First-principles data

1. tetragonal La₅Pd₂Au in No. 140, neutral La monovacancy (V_La) (14-fold site), 32-atom supercell: r²SCAN mean outward shift of the defect site's first shell of neighbours -0.097 Å, largest shift of a host atom 0.287 Å
2. Ag2HgI4 in I-4, neutral Hg vacancy, 35-atom cell: r²SCAN mean outward shift of the defect site's first shell of neighbours -0.231 Å, largest shift of a host atom 0.234 Å
3. cubic Ti₂WNi in No. 225, neutral Ni-on-W antisite (Ni_W), 32-atom supercell: r²SCAN mean outward shift of the defect site's first shell of neighbours -0.020 Å, largest shift of a host atom 0.020 Å
4. tetragonal La₁₄YAl in No. 123, neutral La monovacancy (V_La) (site 3 of 5), 32-atom supercell: r²SCAN mean outward shift of the defect site's first shell of neighbours -0.096 Å, largest shift of a host atom 0.244 Å